Calculated properties

formula; symmetry; system; method; volume per atom [Å³/atom]
Ni4Pt2Si3; Amm2; +1% uniaxial strain along [010]; MACE-MPA-0 (machine-learned potential); 13